First-principles data

Compound, Space group, System, Method, Lattice parameter along the a axis [Å], Mean dopant-site bond length (CN = 8) [Å], Relative variation of the volume per atom [%]
cubic Li3Bi, Fm-3m, "Pb substituting for Li (next to 4 Bi and 4 Li), 1 in 24", GGA-PBEsol, 6.784, 3.130, 6.066